Task: estimate the RPBE on rescaled r2SCAN geometries result for a freestanding 3.1 nm (111) film of Au (Fm-3m, No. 225) (13 monolayers) (remark: this method missed its lab check on elements' work functions).
Answer: workfunction ϕ 4.96 eV

Task: estimate the rev-vdW-DF2 result for Al-terminated Al₃Ti(110) with an adlayer of C₆H₆ (slab cell with a surface area of 1.87 nm²) (remark: a forced packing, past saturation).
Answer: work function at a coverage of 3.2 per nm² 4.25 eV

Q: What does RPBE on rescaled r2SCAN geometries give for a freestanding 1.72 nm (110) film of AlPt (P2₁3, No. 198) (30-layer slab, Al-terminated on both sides, surface layer 0.65 Å above the next Al/Pt layer before relaxation) (remark: this method missed its lab check on elements' work functions)?
A: The workfunction ϕ is 4.53 eV.

Task: estimate the DFT (PBEsol) result for a freestanding 0.69 nm (100) film of Co (Fm-3m, No. 225) (4 monolayers) (remark: this method missed its lab check on elements' work functions).
Answer: workfunction ϕ 4.72 eV

Q: What does RPBE//r2SCAN+rVV10 give for a rearranged form of bare C54-TiSi2(001), after adsorbing 7.7 Cl per nm² (1.57 nm² slab cell) (remark: a rebuilt layer, which a real surface needn't reach)?
A: The electronic work function is 5.33 eV and the work function change relative to the unmodified surface is 1.03 eV.

Task: estimate the r2SCAN+rVV10 result for coherently strained Ru on Au(110) (2 ML).
Answer: electronic work function (EWF) 4.83 eV, minimum first-layer–substrate Au distance 2.97 Å, mean Bader charge per first-layer atom 0.11 e, top-layer spin magnetic moment per atom (Hirshfeld, absolute value) 1.08 μ_B and εd − EF (top layer) -1.29 eV

Task: estimate the rev-vdW-DF2 result for an adlayer of NH2 on Ir(111) (1.03 nm² cell).
Answer: work function at a coverage of 7.8 per nm² 2.62 eV, q_Bader per adsorbate (average, 7.8 nm⁻²) -0.31 e, work function at a coverage of 9.7 per nm² 3.12 eV, q_Bader per adsorbate (average, 9.7 nm⁻²) -0.30 e, work function at a coverage of 11.6 per nm² 3.94 eV and q_Bader per adsorbate (average, 11.6 nm⁻²) -0.29 e

Q: What does rev-vdW-DF2 give for Ru(0001) slab with a CHC adsorbate layer (slab cell with a surface area of 1.02 nm²) (remark: at best metastable in rev-vdW-DF2; a forced packing, past saturation)?
A: The work function at a coverage of 10.8 per nm² is 3.78 eV and the q_Bader per adsorbate (average, 10.8 nm⁻²) is -0.48 e.